{"compound": "Cu7Se4(112)", "space_group": "No. 141", "method": "r²SCAN", "surface formation energy [J/m²]": 0.39}
{"compound": "PbPt3Sb2(190)", "space_group": "No. 63", "method": "r²SCAN", "surface formation energy [J/m²]": 0.71}
{"compound": "GaAlSe3", "space_group": "Cc", "system": "(201) surface", "method": "r2SCAN+rVV10", "surface formation energy [J/m²]": 0.55}
{"compound": "RhNiTa(112)", "space_group": "No. 107", "system": "NM calculation", "method": "r²SCAN", "surface formation energy [J/m²]": 2.46}